a free-standing ZrO2 slab (parent phase: polar orthorhombic Pca21, orientation: (010), cation layers: 2) (polar axis c, in-plane lattice relaxed, with areas as cut, bare) was studied in PBEsol on r2SCAN+rVV10 geometries (remark: not checked against measurements), where its ΔE_bulk of the parent phase relative to the m-phase (P21/c) equals 52.3 meV per cation.